DFT results

Pd2PbBi (Cmc21) by r2SCAN → shortest Pd–Pd bond length 2.85 angstrom, first-neighbor distance r(Pd–Bi) 2.87 angstrom, first-neighbor distance r(Pd–Pb) 2.88 angstrom